Simulation summary

We ran r2SCAN on HSE06 geometries on a Ge–Si defect pair (GeAl–SiAl) in Al1 N1 (charge +1, spin 1/2, about Cs symmetry, nucleus: N with 3 Al at 1.87 to 1.91 Å and 1 Ge at 1.96 Å, 1.96 Å from the atom with the most spin) (remark: this charge is never the stable one; in a test radical the isotropic part was over 25% off the all-electron value) and found that its isotropic hyperfine parameter A<sub>iso</sub> of ¹⁴N is 64.9 MHz and its ¹⁴N anisotropic hyperfine constant b (A∥ = a + 2b) is 6.79 MHz.